Y$_{4}$PTeSe$_{2}$ [P2/m] by MACE-MPA-0 (machine-learned potential) -> θ$_{D}$ from elastic constants 300.1 K
Al$_{3}$Rh$_{2}$Ir [P4/mmm] by DFT (PBEsol) -> θ$_{D}$ from elastic constants 471.6 K
SnZrSi$_{2}$O$_{8}$ [I$\bar{4}$], 1/1 superlattice by rigid-ion Morse (force field) -> θ$_{D}$ from elastic constants 701.2 K
V$_{2}$MoTaC$_{2}$ [Pm] by PET-OMat-S (machine-learned potential) -> θ$_{D}$ from elastic constants 515.2 K
Ni$_{2}$Co$_{2}$Mn$_{2}$PtFe [Amm2], 1/1 superlattice by SevenNet-0 (machine-learned potential) -> θ$_{D}$ from elastic constants 335.9 K
W$_{2}$FeMnP$_{4}$ [P$\bar{3}$m1], 1/1 superlattice by PET-OMat-S (machine-learned potential) -> θ$_{D}$ from elastic constants 459.1 K
Cu$_{2}$Co [Cmcm] by MACE-MPA-0 (machine-learned potential) -> θ$_{D}$ from elastic constants 362.7 K
Cu$_{4}$AuAg [Amm2], 1/1 superlattice by EAM (force field) -> θ$_{D}$ from elastic constants 188.7 K
GaAlNi$_{4}$Si$_{2}$Ge$_{4}$ [P1], 1/1 superlattice by PET-OMat-S (machine-learned potential) -> θ$_{D}$ from elastic constants 439.6 K
EuLiTeH [P4/nmm] by DFT (r2SCAN) -> θ$_{D}$ from elastic constants 253.6 K
Hg$_{2}$CdMgSe$_{4}$ [Pmm2] by PET-OMAD-S (machine-learned potential) -> θ$_{D}$ from elastic constants 161.7 K
SnInAu$_{2}$ [P$\bar{6}$m2], 1/1 superlattice by DFT (r2SCAN) -> θ$_{D}$ from elastic constants 166.7 K
CrHfZrSe [Amm2], 1/1 superlattice by MACE-MPA-0 (machine-learned potential) -> θ$_{D}$ from elastic constants 260.9 K
LaCoInGaBi [Pmmm], 1 + 1 superlattice by DFT (r2SCAN) -> θ$_{D}$ from elastic constants 223.1 K
VRuCoPt [Pmmm] by MACE-MPA-0 (machine-learned potential) -> θ$_{D}$ from elastic constants 470.4 K
InTiCu$_{6}$ [Pmm2], 1/1 superlattice by PET-OMAD-S (machine-learned potential) -> θ$_{D}$ from elastic constants 303.4 K